With DD-r2SCAN, we obtain for interstitial Ca in diamond cubic Si [Fd-3m] (net spin 0 μB at charge +2 and 1 μB at charge +1) (remark: such barriers missed their lab check, and real ones can be far lower) a nonradiative electron capture barrier in the Marcus approximation, charge state +2 before capture of 0.83 eV.
With HISS, we obtain for Se at the O position (Se$_\text{O}$) in baddeleyite-type HfO$_{2}$ (on the O site with 4 Hf neighbours at a mean 2.20 Å, net spin 0 μB at charge +4 and 1 μB at charge +3, in a metastable form at charge +3) (remark: it has rearranged away from the named sites; one charge is never the lowest (negative U); an unsure charge correction; such barriers missed their lab check, and real ones can be far lower) a nonradiative electron capture barrier in the Marcus approximation, charge state +4 before capture of 0.13 eV.